DFT results

Within DFT (r2SCAN), an O atom (bonded to 2 Ga and 1 Zn; 2.67 Å from the defect) at an O vacancy holding one H (charge -1; as H on metal; the missing O was bonded to 1 Ga and 2 Zn; nearest metals Ga at 1.6 Å, Zn at 2.4 Å, Zn at 2.8 Å, Zn at 3.3 Å and Ga at 3.3 Å) in amorphous InGaZnO4 of low density (5.53 g/cm³) (remark: not checked against measurements; a learned potential made the glass; metals trap two of the electrons, and in HSE06 such forms are almost never as stable as charge +1; without the cell's charged background, about 0.2 eV higher per unit of positive charge; with the core hole its sign may differ) is found to have an initial-state O 1s binding-energy shift (relative to its element's mean in the defect-free film) of 0.41 eV and an initial-state O 1s binding-energy shift (relative to the same atom without the defect) of 0.01 eV.